First-principles data

Crystal	Symmetry	System	Functional	Result
ZnAlAsS	R3m	-	PBEsol, with HSE06's band energies	μ(m*_DOS/m_0)^(3/2) for electrons 53 cm²/Vs; electron mobility μ_n parallel to c (tetragonal, trigonal or hexagonal symmetry) 650 cm²/Vs
defect chalcopyrite mercury gallium selenide	-	-	PBEsol, with HSE06's band energies	μ(m*_DOS/m_0)^(3/2) for electrons 33 cm²/Vs; electron mobility μ_e in the [001] direction 460 cm²/Vs
MgBeSi2P4	I-4	-	PBEsol, with HSE06's band energies	μ(m*_DOS/m_0)^(3/2) for electrons 170 cm²/Vs; electron mobility μ_n parallel to c (tetragonal, trigonal or hexagonal symmetry) 410 cm²/Vs
BaBi2O6	P-31m	-	PBEsol, with HSE06's band energies	μ(m*_DOS/m_0)^(3/2) for electrons 16 cm²/Vs; electron mobility μ_n parallel to c (tetragonal, trigonal or hexagonal symmetry) 34 cm²/Vs
ZnAl2GeN4	I-42m	-	PBEsol, with HSE06's band energies	μ(m*_DOS/m_0)^(3/2) for electrons 150 cm²/Vs; μ(m*_DOS/m_0)^(3/2) for holes 280 cm²/Vs; basal-plane hole mobility (tetragonal, trigonal or hexagonal crystal) 56 cm²/Vs; electron mobility μ_n parallel to c (tetragonal, trigonal or hexagonal symmetry) 780 cm²/Vs; ambipolar mobility 98.4 cm²/Vs
ordered Cs0.5Rb0.5O	P-62m	-	PBEsol, with HSE06's band energies	μ(m*_DOS/m_0)^(3/2) for electrons 9 cm²/Vs; electron mobility μ_n parallel to c (tetragonal, trigonal or hexagonal symmetry) 11 cm²/Vs
stannite CuZn2InS4	I-42m	-	PBEsol, with HSE06's band energies	μ(m*_DOS/m_0)^(3/2) for electrons 53 cm²/Vs; electron mobility μ_n parallel to c (tetragonal, trigonal or hexagonal symmetry) 570 cm²/Vs
chalcopyrite AgGaS2	I-42d	-	PBEsol, with HSE06's band energies	μ(m*_DOS/m_0)^(3/2) for electrons 42 cm²/Vs; electron mobility μ_e in the [001] direction 510 cm²/Vs
NaPrO2	I41/amd	-	PBEsol, with HSE06's band energies	μ(m*_DOS/m_0)^(3/2) for electrons 23 cm²/Vs; electron mobility μ_n parallel to c (tetragonal, trigonal or hexagonal symmetry) 81 cm²/Vs
argutite (germania)	-	-	PBEsol, with HSE06's band energies	μ(m*_DOS/m_0)^(3/2) for electrons 58 cm²/Vs; electron mobility μ_n parallel to c (tetragonal, trigonal or hexagonal symmetry) 510 cm²/Vs
1T-germanium(IV) sulfide	-	-	PBEsol, with HSE06's band energies	μ(m*_DOS/m_0)^(3/2) for electrons 180 cm²/Vs; electron mobility μ_n parallel to c (tetragonal, trigonal or hexagonal symmetry) 35 cm²/Vs
LiPN2	I-42d	-	PBEsol, with HSE06's band energies	μ(m*_DOS/m_0)^(3/2) for electrons 90 cm²/Vs; μ(m*_DOS/m_0)^(3/2) for holes 300 cm²/Vs; basal-plane hole mobility (tetragonal, trigonal or hexagonal crystal) 50 cm²/Vs; electron mobility μ_n parallel to c (tetragonal, trigonal or hexagonal symmetry) 320 cm²/Vs; ambipolar mobility 89 cm²/Vs
SrHfN2	P4/nmm	-	PBEsol, with HSE06's band energies	μ(m*_DOS/m_0)^(3/2) for electrons 77 cm²/Vs; electron mobility μ_n parallel to c (tetragonal, trigonal or hexagonal symmetry) 0.0 cm²/Vs
Rb2BaBr4	I-42d	-	PBEsol, with HSE06's band energies	μ(m*_DOS/m_0)^(3/2) for electrons 7 cm²/Vs; μ(m*_DOS/m_0)^(3/2) for holes 5 cm²/Vs; basal-plane hole mobility (tetragonal, trigonal or hexagonal crystal) 0.0 cm²/Vs; electron mobility μ_n parallel to c (tetragonal, trigonal or hexagonal symmetry) 36 cm²/Vs; ambipolar mobility 1.2 cm²/Vs
AgZn2InS4	I-42m	-	PBEsol, with HSE06's band energies	μ(m*_DOS/m_0)^(3/2) for electrons 40 cm²/Vs; electron mobility μ_n parallel to c (tetragonal, trigonal or hexagonal symmetry) 470 cm²/Vs
ilmenite-type zinc metagermanate	R-3	-	PBEsol, with HSE06's band energies	μ(m*_DOS/m_0)^(3/2) for electrons 37 cm²/Vs; electron mobility μ_n parallel to c (tetragonal, trigonal or hexagonal symmetry) 210 cm²/Vs
scheelite strontium tungstate	-	carriers: electrons	PBEsol, with HSE06's band energies	μ(m*_DOS/m_0)^(3/2) for electrons 17 cm²/Vs; electron momentum scattering time 5 fs; abs(S) at n_e = 10¹⁸ cm⁻³ (same model) 610 μV K⁻¹; DOS effective mass m*_d of electrons with HSE06 band energies 3.74 m0
Bi2OS2	P4/nmm	-	PBEsol, with HSE06's band energies	μ(m*_DOS/m_0)^(3/2) for electrons 280 cm²/Vs; electron mobility μ_n parallel to c (tetragonal, trigonal or hexagonal symmetry) 3 cm²/Vs
BaPr2PdO5	P4/mbm	-	PBEsol, with HSE06's band energies	μ(m*_DOS/m_0)^(3/2) for electrons 36 cm²/Vs; electron mobility μ_n parallel to c (tetragonal, trigonal or hexagonal symmetry) 1 cm²/Vs
Li2MgSiTe4	I-42m	-	PBEsol, with HSE06's band energies	μ(m*_DOS/m_0)^(3/2) for electrons 74 cm²/Vs; electron mobility μ_n parallel to c (tetragonal, trigonal or hexagonal symmetry) 110 cm²/Vs
AgMg2AlTe4	I-42m	-	PBEsol, with HSE06's band energies	μ(m*_DOS/m_0)^(3/2) for electrons 44 cm²/Vs; electron mobility μ_n parallel to c (tetragonal, trigonal or hexagonal symmetry) 620 cm²/Vs
NaSrP	P-62m	-	PBEsol, with HSE06's band energies	μ(m*_DOS/m_0)^(3/2) for electrons 21 cm²/Vs; electron mobility μ_n parallel to c (tetragonal, trigonal or hexagonal symmetry) 260 cm²/Vs; conduction-band valley factor 0.90
layered alpha-lithium aluminum oxide	-	-	PBEsol, with HSE06's band energies	μ(m*_DOS/m_0)^(3/2) for electrons 56 cm²/Vs; electron mobility μ_n parallel to c (tetragonal, trigonal or hexagonal symmetry) 120 cm²/Vs
1T-tin(IV) selenide	-	-	PBEsol, with HSE06's band energies	μ(m*_DOS/m_0)^(3/2) for electrons 130 cm²/Vs; electron mobility μ_n parallel to c (tetragonal, trigonal or hexagonal symmetry) 75 cm²/Vs